Calculated properties

We ran r2SCAN+rVV10 on monoclinic PtSSe (space group No. 7) and found that its net magnetic moment is 0.0 μB per atom.
When cubic BaGe6 (space group No. 229) is calculated with r2SCAN, the net magnetic moment is 0.0 μB per atom.
We ran r2SCAN on hexagonal LaOs2 (space group No. 194) and found that its net magnetic moment is 0.0 μB per atom.
When tetragonal ClFeO3Sr2 (space group No. 107) is calculated with r2SCAN+U, the net magnetic moment is 0.0 μB per atom.
When tetragonal BeCu2SiTe4 (space group No. 121) is calculated with r2SCAN+rVV10, the net magnetic moment is 0.0 μB per atom.
When tetragonal BN4NiTi4 (space group No. 129) is calculated with r2SCAN, the net magnetic moment is 0.0 μB per atom.
When tetragonal CdSiTe4Tl2 (space group No. 121) is calculated with HSEsol, the net magnetic moment is 0.0 μB per atom.
When MnCo2Te (space group Fm-3m) is calculated with r2SCAN, the net magnetic moment is 1.7 μB per atom.
When ScSnSe2Br (space group Pnma) is calculated with PBE, the net magnetic moment is 0.0 μB per atom.
When triclinic BaBeS6Sn2 (space group No. 1) is calculated with r2SCAN+rVV10, the net magnetic moment is 0.0 μB per atom.
When Ti2MnSi2 (space group Immm) is calculated with r2SCAN, the net magnetic moment is 0.0 μB per atom.
When tetragonal NaTl2 (space group No. 139) is calculated with r2SCAN, the net magnetic moment is 0.0 μB per atom.
When hexagonal CaTlY (space group No. 194) is calculated with r2SCAN, the net magnetic moment is 0.0 μB per atom.
We ran PBE on tetragonal Cs4FeO4 (space group No. 86) and found that its net magnetic moment is 0.0 μB per atom.
When orthorhombic B5CSc3 (space group No. 63) is calculated with r2SCAN, the net magnetic moment is 0.0 μB per atom.
When orthorhombic CsF6MnV (space group No. 74) is calculated with r2SCAN+U, the net magnetic moment is 0.0 μB per atom.